Simulation summary

| formula | symmetry | system | theory | result |
|---|---|---|---|---|
| bixbyite In2O3 | Ia-3 | Ge on In's site next to N on O's site, charge +3, spin 1/2, on the In site with 6 O at a mean 2.19 Å, about C1 symmetry, nucleus: In with 5 O at 2.12 to 2.15 Å, 2.88 Å from the atom with the most spin | PBEsol on HSE06 geometries | NQCC of ¹¹⁵In 223 MHz; ∫(ρ↑ − ρ↓) dV over the atom's Voronoi cell 0.003 electrons |
| ZnGaInO4 | #10 | oxygen–zinc divacancy (VO–VZn), Ga and Zn ordered in rows, charge +1, spin 1/2, on the O site with 2 Ga and 2 Zn at a mean 1.99 Å, about C1 symmetry, nucleus: In with 6 O at 2.13 to 2.23 Å, 2.22 Å from the atom with the most spin | hybrid DFT (HSE06) | NQCC of ¹¹⁵In 191 MHz; asymmetry parameter η 0.61; ∫(ρ↑ − ρ↓) dV over the atom's Voronoi cell -0.006 electrons; PAW-sphere s spin population of the atom -0.006 electrons; net p-electron spin within the atom's projector augmented-wave sphere -0.006 electrons; d-orbital spin population in the atom's PAW sphere 0.003 electrons |